Compound, Symmetry, Case, Functional, Remark, Result
V_O + S near the interface of a-HfO2 on a-In2O3, -, "d_int = 0.6 Å (in a-In2O3, from interface #1)", HSE, one site in one model; one charge is only metastable; the glass itself may hold the carrier; the passivant doesn't stay bonded at the defect; includes a wider rearrangement of the stack; this method missed its lab check, (+6/+4) charge transition level above the VBM of amorphous In2O3 2.26 eV
hydroxylated m-ZrO2(001) (7.5 bridging OH nm⁻²), -, "reaction O-AlMeCl* + H2O → O-AlCl(OH)* + CH4 (co-reactant's ligand exchange; following O-H* + AlMe2Cl → O-AlMeCl* + CH4; the grafted Al is bonded to two O and one OH of the surface), A_cell = 1.07 nm²", RPBE//r2SCAN+rVV10, not checked against measurements, "adsorption energy E_ads of the reactant (negative = exothermic) -0.32 eV; E(separated products) − E(separated reactants) -1.50 eV; final-state energy with the by-product desorbed, referenced to the isolated reactants (best site found) -1.89 eV; reaction energy ΔEr before product desorption, referenced to the separated reactants -1.34 eV; desorption energy of the gas-phase product -0.16 eV"
the transition state of the gas-phase ligand exchange Rh(acac)(cod) + SiCl4 → Rh(cod)Cl + SiCl3OC(CH3)(CHC(CH3)(O)), -, "singlet path, step 2 of 2; acac: acetylacetonate, cod: 1,5-cyclooctadiene", ωB97X-D3(BJ), -, Rh-O bond length (bond that breaks during the reaction) 2.14 Å; Rh-O MBO (bond broken on reaction) 0.23; Si-Cl bond length (bond that breaks during the reaction) 2.76 Å; Si-Cl MBO (bond broken on reaction) 0.33; rhodium–chlorine distance for the bond that the reaction forms 2.37 Å; Mayer bond index of the Rh-Cl bond that the reaction creates 0.63
Ni2Al3, P-3m1, "free-standing 0.47 nm diameter [10-10] nanowire, 9 atoms per repeat, as Al5Ni4", r²SCAN, "partly reconstructed from the ideal cut; magnetic here, unlike the bulk, perhaps spuriously", average change in bond distances from the unrelaxed bulk cut to the optimized geometry 0.5 %; largest center-to-center distance between atoms across the nanowire 3.3 Å
O adatom on Ir(211) precovered with 1.6 hexafluoroacetylacetonate per nm², -, "1.82 nm² cell, hfac: hexafluoroacetylacetonate", optB88-vdW//rev-vdW-DF2, the same calculation in rev-vdW-DF2 missed its lab check on clean surfaces; the clean surface's cell may differ in width, ΔE_ads relative to the clean surface (positive = weaker adsorption) 0.28 eV
(0001) surface of α-quartz SiO2 with 9.7 F per nm², -, "etch step (*O)2SiF2 + Cl2(g) → (*O)SiClF2 + *OCl (Cl2 breaking the Si-O back bond), 1.44 nm² slab cell", rev-vdW-DF2//r2SCAN+rVV10, not checked against measurements, "E_ads before reaction (negative = bound) -0.16 eV; energy change from the separated reactants to the product 1.88 eV; reaction energy from the separated reactants to the product, at the best site found 1.85 eV"
reaction Cu(acac)2(g) + 3/2 [AlCl3]2(g) + 5/2 H2(g) → CuAl(s) + 2 Al(acac)Cl2(g) + 5 HCl(g), -, acac: acetylacetonate, rev-vdW-DF2, "this method missed its lab check, putting depositions too far uphill", "electronic energy change of the reaction, ΔE 0.79 eV; Gibbs free energy change at 200 °C for gaseous reactants and products each at 1 bar -0.59 eV; Gibbs free energy change at 300 °C for gaseous reactants and products each at 1 bar -0.88 eV; Gibbs free energy change at 400 °C for gaseous reactants and products each at 1 bar -1.16 eV"
gaseous SnCl2(thf), -, name: dichloro(tetrahydrofuran)tin, binary-encounter-Bethe (BEB) theory on G0W0 levels//ωB97X-D3(BJ), this method missed its lab check, maximum total electron ionization cross section σ_max 23.8 Å²
"Al-doped ferroelectric ZrO2 (Pca21, 12.5% cation substitution, 3.12% of O sites vacant for charge compensation) with dopants filling adjacent (001) cation planes one after another", -, "0 GPa, relaxed Zr28Al4O62 supercell, single domain, 1-axis on the long axis, 3-axis on the polarization vector as defined from cubic fluorite", r2SCAN+rVV10, not checked against measurements; the polar phase is strongly distorted, piezoelectric constant e33 -1.08 C/m²; piezoelectric constant e31 -1.39 C/m²; piezoelectric constant e32 -1.54 C/m²; piezoelectric constant e15 -0.14 C/m²; piezoelectric constant e24 0.97 C/m²
"hydroxylated bixbyite Y2O3(111) with a bridging OH coverage of 3.1 per nm², in which 2.1 OH per nm² have been replaced by Br", -, "reaction OH(surface) + HBr(g) → Br(surface) + H2O(g), 1.94 nm² slab cell", r2SCAN+rVV10, not checked against measurements, "coverage-averaged reaction energy, 0 → this coverage -1.02 eV; average ΔE of reaction over the coverage range from 1.0 per nm² to the present coverage -0.83 eV"
Ti (titanium), P63/mmc, zinc diffusing interstitially, r²SCAN, -, local magnetic moment on Zn in the transition state 0.01 μB; relaxation volume at the saddle point 17.1 Å³; shortest Zn–Ti separation in the transition-state geometry 2.35 Å
F at the Σ5 (310)[001] symmetric tilt grain boundary in fcc Au, -, one solute atom per 0.54 nm², RPBE, only its sign in r2SCAN was checked against measurements, "ΔW_sep per solute atom (Rice-Wang), solute at the most stable site of either fracture surface, negative for embrittlement -0.91 eV"
hydroxylated anatase TiO2(001) surface (4.7 terminal OH/nm²), -, "N atom (bonded to C and N, and to Ti of the surface) of intact adsorbed 1,2,4-triazole, 0.78 nm⁻² coverage", HSE06 ΔSCF on r2SCAN+rVV10 geometries, the real surface's full reconstruction is left out, BE(N 1s) relative to E_vac of the surface prior to adsorption (single-line experimental calibration) 405.89 eV
"MoF6* + Si* → MoF5* + SiF* on Mo3Si(110) (Si termination, precovered with 8.9 Si per nm²)", -, slab cell with a surface area of 1.35 nm², harmonic transition-state theory on r2SCAN+rVV10//rev-vdW-DF2, "the same calculation in rev-vdW-DF2 missed its lab check on clean surfaces' barriers; the barrier may be far too high, as the path may not begin at the reactant's lowest pose; the barrier may be too low, as DFT didn't follow the whole path; DFT didn't follow the whole path; may be too fast, as any rise to the separated fragments isn't counted", "log10(kf/s⁻¹) at 200 °C, per site at unit coverages -6.6; log10(kf/s⁻¹) at 300 °C, per site at unit coverages -3.2; log10(kf/s⁻¹) at 400 °C, per site at unit coverages -0.8"
amorphous-phase In2O3, -, "In atom (bonded to 6 O at 2.15 to 2.38 Å) (the higher in coupling of 2 such), pristine, quenched model 5", HSE06 on r2SCAN geometries, "such values missed their lab check, which had only other elements; a learned potential made the glass", quadrupole coupling constant C_Q of ¹¹⁵In 169 MHz
"hydroxylated m-HfO2(-111), OH_t = 2.3 nm⁻² and OH_br = 2.3 nm⁻² (t = terminal, br = bridging)", -, "reaction O-H* + Cu(hfac)(vtms) → O-Cu(vtms)* + Hhfac (first ligand exchange; vtms = vinyltrimethylsilane), in-plane supercell area 1.31 nm²", HSE06-D3(BJ)//r2SCAN+rVV10, not checked against measurements; a bond of the adsorbed molecule has already changed; other bonds change too, E_ads before reaction (negative = bound) -2.15 eV